DFT results

- Zn2Zr3O8 (P4332): HSE06 hybrid DFT magnetic moment 0.00 μB per atom
- Hg8Cd15PdSe16S8 (P1): r2SCAN+rVV10 magnetic moment 0.00 μB per atom
- KBaVS4 (Pnma): r2SCAN+rVV10 magnetic moment 0.00 μB per atom
- TaReSi (Ima2): r2SCAN meta-GGA magnetic moment 0.00 μB per atom